Computed values

Q: What does r²SCAN give for the P(Ge)–P(Si) center in zinc-blende SiGe (an ordered alloy, charge +1, C3v symmetry, local vibrational mode: the only one, 2-fold degenerate)?
A: The mode frequency (harmonic) is 437 cm^-1 and the ω_harm (64-site cell, 1 k-point) is 440 cm^-1.

Task: estimate the r2SCAN+rVV10 result for P42/nmc ZrO2 with 3.12% of the anion sites occupied by N and 3.12% by F (no external stress, supercell composition Zr32O60N2F2).
Answer: d_mean(Zr), bond length 2.154 Å

Task: estimate the HSE06 ΔSCF on r2SCAN+rVV10 geometries result for an F atom (bonded to B, and to Al of the surface; one of 2 alike) of intact adsorbed BF3 on bare, unpassivated (10-10) AlN (adsorption density 1.08 nm⁻²) (remark: its lab check passed, but had no case like this; at best metastable, as a reacted form is lower; a bond of the surface opens).
Answer: BE(F 1s) relative to E_vac of the surface prior to adsorption (single-line experimental calibration) 691.89 eV

Task: estimate the r²SCAN result for the Zn(Ga)–Be(i) center in gallium nitride (GaN) (charge +1, atom: N with 1 Be at 1.66 Å, 3 Ga at 1.99 to 2.04 Å and 1 Zn at 2.16 Å, 1.7 Å from the defect).
Answer: QTAIM atomic charge of N in the ground state -1.84 e and Δq_Bader(N) relative to the pristine bulk -0.23 e

Q: What does r2SCAN on r2SCAN+rVV10 geometries give for an O atom (bonded to C and In; accepting 2 H bonds from O) of intact adsorbed InMe2(OiPr) on α-cristobalite SiO2(101) with 4.9 single silanols per nm² (coverage 0.61 per nm²) (remark: at best metastable, as a reacted form is lower)?
A: The Q_Bader of O (ground state) is -1.21 e, the Bader charge of O with the core hole (hole charge included) is -0.73 e and the core-hole-induced increase in the adsorbate's Bader electron count (overestimates CT) is 0.15.

Task: estimate the r2SCAN ΔSCF on HSE06 geometries result for an N atom (bonded to 3 Si at 1.72 to 1.77 Å; 3.3 Å from the defect's centre; 4.0 Å into the amorphous Si4O5N2 from the interface) at an N dangling bond (backed by two Si) with S in place of the N (charge 0; 4.0 Å into the amorphous Si4O5N2 from the interface) in a stack of Si4O5N2 on (001) silicon (remark: atoms' shifts narrowly missed their lab check; one small model of the interface).
Answer: ΔBE(N 1s) vs. the interior mean of defect-free amorphous Si4O5N2 0.01 eV

Q: What does LAK on r2SCAN geometries give for a Zn atom (bonded to 4 O; 3.42 Å from the defect) at an O vacancy with one H 2.4 Å away (charge -1; as H on metal; the missing O was bonded to 1 In and 3 Zn; the metals nearest to the vacant site are In at 1.7 Å, Zn at 1.8 Å, Zn at 2.0 Å, Zn at 2.3 Å and In at 3.3 Å) in amorphous In-Zn oxide (In:Zn = 1:3) (remark: such values missed their lab check; a learned potential made the glass; it may ionize in a larger cell; metals trap two of the electrons, and in HSE06 such forms are almost never as stable as charge +1; the sign means little, as η is near 1)?
A: The ⁶⁷Zn quadrupolar coupling constant C_Q is -10.1 MHz.

Task: estimate the PBEsol result for polar orthorhombic (Pca21) Hf0.25Zr0.75O2 with Ba on 3.12% of the cation sites and compensating vacancies on 1.56% of the O sites (stress-free, one quasi-random Zr24Hf7BaO63 cell) (remark: not checked against measurements).
Answer: isotropic aggregate bulk modulus, (K_V + K_R)/2 194 GPa and VRH shear modulus 98 GPa

Q: What does RPBE on rescaled r2SCAN geometries give for cleavage through a sheet of Cu on Mo sites in the (001) plane of MoSi2 (I4/mmm) (C11b structure, 2.44 Cu per nm² or 1 per 4 primitive cells of the plane, neutral cell, cut between atomic planes 1.33 Å apart, with Si outermost on both sides) (remark: not checked against measurements)?
A: The change in unrelaxed cleavage energy per Cu atom with respect to the pristine crystal is -1.93 eV, the σ_max of the rigid traction–separation curve (estimated at the r²SCAN peak position) is 27.8 GPa and the relative shift of the maximum traction from the pure-crystal value, estimated at the opening of maximum traction in r2SCAN is -13.6 %.

Q: What does rev-vdW-DF2 give for the band of the antisymmetric C-H stretch of CH3 bonded to three Mo (the lower in wavenumber of 2 such; one mode per cell) at the reacting site after the step AlMe3 → AlMe2* + Me* on Mo(110) with no preadsorbed species (lateral cell size 1.1 nm²) (remark: such values missed their lab check in r2SCAN+rVV10; the product may have lower forms)?
A: The harmonic normal-mode frequency is 2693 cm^-1.

Q: What does binary-encounter-Bethe (BEB) theory on G0W0 levels//ωB97X-D3(BJ) give for gaseous ZrF2(NH2) (name: amidodifluorozirconium) (remark: not checked against measurements)?
A: The total electron-impact ionization cross section at 50 eV is 8.82 Å², the total electron-impact ionization cross section at 70 eV is 9.67 Å², the total electron-impact ionization cross section at 100 eV is 9.78 Å², the total electron-impact ionization cross section at 200 eV is 8.30 Å², the total electron-impact ionization cross section at 500 eV is 5.17 Å² and the total electron-impact ionization cross section at 1000 eV is 3.22 Å².

Q: What does LC-ωPBE-D3(BJ)/SMD//B3LYP-D4 give for Si-N bond breaking by acid hydrolysis (H3O⁺ in water, Si3N4 cluster model SiF3-NHSi(NH2)3) (explicit solvation by 3 further H2O, 1 mol dm⁻³ etchant, by an associative mechanism) (remark: this method missed its lab check; in ωB97M-V/SMD it lies below a neighboring minimum, so is no barrier from that side)?
A: The free energy of the hydrogen-transfer transition state TS2 with respect to the isolated reactants at 25 °C is -31.3 kJ/mol.

Task: estimate the r2SCAN with semicore states result for an O atom (bonded to 3 In and 1 Zn at 2.09 to 2.49 Å) in non-crystalline In–Ga–Zn oxide with [In]:[Ga]:[Zn] = 2:1:2 (quenched sample no. 6, free of defects) (remark: such values missed their lab check; a learned potential made the glass).
Answer: ¹⁷O quadrupolar coupling constant C_Q 4.75 MHz

Q: What does r²SCAN give for GaAlAs2 (P-4m2) with Se on 3.12% of the As sites (6.8×10²⁰ cm⁻³) (ordered alloy, periodic array of neutral dopants, at the undoped r2SCAN lattice, no spin-orbit coupling) (remark: not checked against measurements)?
A: The energy separation of the Γ valley from the lowest conduction band minimum in the undoped crystal is 0.074 eV, the doping shift ΔE_Γ − ΔE_c of the CB valley at Γ relative to the band edge is -0.010 eV, the energy of the conduction valley at 0.94 of the way from Γ to M relative to the band edge in the undoped host is 0.304 eV and the variation with doping of E_c − E_CBM for the valley at 0.94 of the way from Γ to M is 0.021 eV.

Task: estimate the r2SCAN ΔSCF on r2SCAN+rVV10 geometries result for a C atom (in C8H19N2Si; bonded to N and 3 C; one of 2 alike) of reacted SiH2(NHtBu)2 (split into C8H19N2Si (on N and Si), H (on Si) and 2 × H (on N)) on bare β-Si3N4(0001) (coverage 0.67 per nm²) (remark: not checked against measurements; the surface is metastable, as it has a lower form; other products may be lower).
Answer: core-level C 1s binding-energy shift (relative to C bonded to N and 3 C in gaseous SiH2(NHtBu)2) 0.10 eV, initial-state part of the C 1s shift (relative to C bonded to N and 3 C in gaseous SiH2(NHtBu)2) 1.17 eV and final-state (screening) part of the C 1s shift (relative to C bonded to N and 3 C in gaseous SiH2(NHtBu)2) -1.07 eV

Q: What does DD-PBE0 on HSE06 geometries give for Tc incorporated on the Hf sublattice in monoclinic hafnium oxide (P21/c) (charge +1, spin 1, about C1 symmetry, nucleus: Tc with 7 O at 1.93 to 2.15 Å, part of the defect and with the most spin) (remark: transition-metal guests' couplings missed their lab check; the orbital term is left out, and may be large)?
A: The isotropic hyperfine coupling constant a_iso of ⁹⁹Tc is -338 MHz and the ⁹⁹Tc dipolar hyperfine constant b (A∥ = a + 2b) is 39.0 MHz.

Q: What does LDA on r2SCAN+rVV10 geometries give for a tetragonal PbZr0.5Ti0.5O3(001) thin film (space group P4mm) with vanadium (001) top and bottom electrodes shorted together (16 cation planes thick, ending in (Zr,Ti)O2 below and PbO above, ordered alloy, bcc V strained to fit the film, single domain, at the bottom electrode) (remark: the same calculation in r2SCAN+rVV10 missed its lab check; the electrode is strained by up to 5.3%; a band edge is near the Fermi level in r2SCAN+rVV10, so carriers may spill into the film; an interface reacted; carriers spilled into the film in r2SCAN+rVV10, so barriers and fields reflect a pinned band edge, not the interface; includes any change in the interface's bonding)?
A: The ferroelectric modulation of the electron barrier height (polarisation away from minus towards the electrode) is 0.36 eV.

Task: estimate the r2SCAN+rVV10 result for a surface O atom (bonded to H and Zn, and to In of the adsorbate; donating an H bond to O; 0.6 Å above the adsorbate-free surface's top heavy atom) beside the adsorbed product of the step O-H* + In(NMe2)3 → O-In(NMe2)2* + HNMe2 on hydroxylated wurtzite ZnO(0001) with a bridging OH density of 5.6 × 10¹⁴ cm⁻² (adsorption density 0.92 nm⁻²) (remark: the slab has an unscreened polarization field; the product may have lower forms).
Answer: bond distance R(O–H) 0.97 Å, bond distance R(O–Zn) 1.96 Å, surface–adsorbate O–In bond length 2.13 Å and d(H···O) of the donated H-bond 1.95 Å

Task: estimate the harmonic transition-state theory on optB88-vdW//rev-vdW-DF2 result for the reaction (Cp)* → CHCHCHCHCH* on Al/Ru-terminated RuAl(110) (remark: the same calculation in rev-vdW-DF2 missed its lab check on barriers).
Answer: log₁₀ of the forward rate constant k_f (s⁻¹) at 200 °C 4.0, log₁₀ of the forward rate constant k_f (s⁻¹) at 300 °C 5.6, log₁₀ of the forward rate constant k_f (s⁻¹) at 400 °C 6.7 and log10 of the reverse rate coefficient in s⁻¹ at 300 °C 7.4

Task: estimate the LAK ΔSCF on r2SCAN geometries result for an O atom (neighbours In at 2.03 Å (which has 5 O), In at 2.08 Å (3 O), In at 2.09 Å (5 O); 2.55 Å from the defect) at an O vacancy (charge 0; the missing O was bonded to 3 In; nearest metals In at 1.5 Å, In at 2.2 Å, In at 2.6 Å, In at 3.5 Å and Zn at 3.5 Å) in non-crystalline In–Ga–Zn oxide with [In]:[Ga]:[Zn] = 5:1:6 (remark: not checked against measurements; a learned potential made the glass; includes a lasting rearrangement of the glass).
Answer: ΔE_B(O 1s) with respect to the pristine-film O average -0.33 eV

Q: What does PBEsol give for a cell of 16 MgO formula units in the NaCl structure with 2 Cd substituting for Mg (one quasi-random cell, stress-free, space group Fmmm, pseudocubic axes a ≤ b ≤ c) (remark: the same calculation in r2SCAN+rVV10 missed its lab check)?
A: The soft-mode frequency ω_s in the a direction is 299 cm^-1, the wavenumber of the soft transverse optical phonon polarised along b is 299 cm^-1, the soft-mode wavenumber along c is 290 cm^-1, the relative contribution of the soft mode to the lattice dielectric constant along a is 0.19, the fraction of the b-axis ionic permittivity due to the soft mode is 0.19 and the Δε_soft/ε_ion along c is 0.18.

Task: estimate the HSE06 result for the B(Si)–Mg(Si) center in 4H-SiC (4H polytype, charge -2, spin 1/2, on the quasi-cubic site of Si and the quasi-cubic site of Si, about C1 symmetry, nucleus: Si with 4 C at 1.87 to 1.90 Å, 1.87 Å from the atom with the most spin) (remark: the isotropic part lacks core polarization).
Answer: smallest-magnitude principal value of the ²⁹Si hyperfine tensor 31.4 MHz, ²⁹Si principal hyperfine coupling constant (intermediate in magnitude) 32.3 MHz and ²⁹Si HF tensor principal value A_ii (largest in magnitude) 34.2 MHz

Q: What does r2SCAN+rVV10 give for initially bare Au(100), after adsorbing 8.9 S per nm² (1.34 nm² cell) (remark: a rebuilt layer, which a real surface needn't reach)?
A: The Bader charge state (average net charge) of newly added S attached to 3 Au is -0.28 e and the average S–Au bond length of added S bonded to 3 Au is 2.356 Å.

Task: estimate the LAK on r2SCAN geometries result for an O atom (bonded to 1 In and 3 Zn; 2.93 Å from the defect) at an O vacancy holding two H (charge 0; as two H on metals; the missing O was bonded to 2 In and 2 Zn; nearest metals Zn at 2.1 Å, Zn at 2.1 Å, In at 2.2 Å, In at 2.8 Å and Zn at 3.2 Å) in amorphous In-Zn oxide (In:Zn = 1:5) (remark: such values missed their lab check; a learned potential made the glass).
Answer: ¹⁷O quadrupolar coupling constant C_Q -3.09 MHz

Q: What does r2SCAN with a full core hole give for an O atom (neighbours In at 2.14 Å (which has 5 O), In at 2.19 Å (5 O), In at 2.24 Å (6 O), In at 2.28 Å (6 O)) in amorphous indium-zinc oxide (2:1 In:Zn) (pristine structure from quench run 1, 1 eV line broadening, absolute energy scale set by the measured peak of ZnO) (remark: not checked against measurements; a learned potential made the glass)?
A: The X-ray absorption cross-section σ at O K-edge peak 1 of 3 is 1.11 Mb, the O K-edge XAS peak cross-section (peak 2 of 3) is 0.85 Mb and the O K-edge NEXAFS cross section at the 3rd of 3 maxima is 0.40 Mb.

Q: What does HSE06 ΔSCF on r2SCAN geometries give for Ge on La's site next to Ge on La's site in hexagonal La2O3 (P-3m1) (charge -2, on the O site with 4 La at 2.37 to 2.45 Å, atom: O with 1 Ge at 1.83 Å and 2 La at 2.35 to 2.46 Å, part of the defect) (remark: such values missed their lab check)?
A: The O 1s XPS chemical shift vs. the mean of all oxygen sites in the defect-free crystal is 0.09 eV.

Q: What does HSE06 on r2SCAN geometries give for an In atom (neighbours O at 2.01, 2.12, 2.16 and 2.23 Å; H at 1.84 Å; nearest metal In at 3.29 Å; 1.84 Å from the defect) at an O vacancy holding two H (charge 0; as two H on metals; the missing O was bonded to 4 In; nearest metals In at 2.2 Å, In at 2.2 Å, In at 2.2 Å, In at 2.4 Å and In at 3.7 Å) in amorphous indium-gallium oxide (3:1 In:Ga) (remark: such values missed their lab check, which had only other elements; a learned potential made the glass)?
A: The ¹¹⁵In nuclear quadrupole coupling constant (C_Q) is -196 MHz and the EFG asymmetry parameter η is 0.63.

Task: estimate the rev-vdW-DF2 result for Mo(CO)6/Ta(110), clean surface (0.81 intact molecules per nm²).
Answer: min. d(Mo–Ta), adsorbate Mo to surface Ta 2.77 Å

Task: estimate the ωB97X-D3(BJ) result for the reactant complex of the gas-phase abstraction Ru(CH2CHCH2)2(cod) + CH3 → Ru(cyclo[CH2CH2CHCHCH2CHCHCH])(CH2CHCH2)2 + CH4 (doublet; cod: 1,5-cyclooctadiene).
Answer: C–H distance (bond broken in the reaction) 1.10 Å, Mayer bond order (MBO) of the C–H bond cleaved during the reaction 0.94, r_C–H (bond formed during the reaction) 3.77 Å and Mayer bond index of the C-H bond that the reaction creates 0.00

Q: What does r²SCAN give for an O vacancy with added 2 F near the interface of SiO2 on Si(001) (model 2) (0.8 Å from interface 1 on the Si side) (remark: one site in one model; shallow levels aren't counted)?
A: The equilibrium charge state for any Fermi level position in the Si gap is 0.00 e.

Q: What does RPBE on r2SCAN geometries give for Ir-for-Hf substitution in amorphous Hf41Si11N48 (arithmetic mean over sites) (remark: not checked against measurements; a learned potential made the glass; some hops don't start from their lowest state; only 1 site gave a value; sites were chosen for an easy hop of the host's atom)?
A: The solute–vacancy binding energy for an adjacent Hf vacancy (positive = attraction) is -0.34 eV and the ΔE_a vs Hf self-diffusion, vacancy hop (barrier difference − binding) is -0.31 eV.

Q: What does r²SCAN give for an O atom (bonded to 4 In; 3.84 Å from the defect) at an O vacancy (charge 0; the missing O was bonded to 3 In and 1 Zn; nearest metals In at 1.8 Å, In at 2.1 Å, Zn at 2.4 Å, In at 2.4 Å and Ga at 2.9 Å) in non-crystalline In–Ga–Zn oxide with [In]:[Ga]:[Zn] = 3:1:1 (remark: such values missed their lab check; a learned potential made the glass; the sign means little, as η is near 1)?
A: The ¹⁷O quadrupolar coupling constant C_Q is 1.73 MHz and the EFG asymmetry parameter η is 0.94.